When an O atom (bonded to 4 In at 2.12 to 2.49 Å) in low-density a-InGaZnO₄ model with ρ = 5.24 g·cm⁻³ (defect-free, melt-quenched sample 4) is calculated with DFT (r2SCAN) (remark: such values missed their lab check; a learned potential made the glass), the ¹⁷O NMR quadrupolar coupling parameter C_Q is 3.19 MHz and the quadrupole asymmetry parameter η is 0.87.